DFT results

* MgHg3S4 (P3m1): HSE06 hybrid DFT cell volume per atom 25.2 A^3/atom
* In2AgNiPd (P3m1, No. 156): MACE-MPA-0 (machine-learned potential) compression modulus 87 GPa
* GaHf2Sb3 (P-4m2, No. 115), at 6 GPa: DFT-LDA (remark: without LO-TO splitting) highest optical phonon frequency at Γ 225 cm⁻¹
* ordered Mg0.5Cd0.5As2 (P222_1, No. 17), 2 + 2 superlattice: r2SCAN meta-GGA D_calc 4.871 g/cm3, nearest-neighbor distance averaged over all atoms 2.529 Å, a-axis lattice constant 4.655 Å, b-axis lattice constant 7.957 Å, c-axis length 8.035 Å, average bond length from Cd to its 4 closest atoms 2.715 Å
* Al2CuSe3Br (Cm, No. 8): TPSS electron effective mass 0.20 m_e
* B5N4Sb (I-4m2): AM05 computed band gap 0.00 eV
* PbSr4S5 (I4/mmm, No. 139): r2SCAN meta-GGA (remark: without LO-TO splitting) highest optical phonon frequency at Γ 257 cm⁻¹
* AlPdTiLi (F-43m, No. 216): PBE0 computed band gap 1.77 eV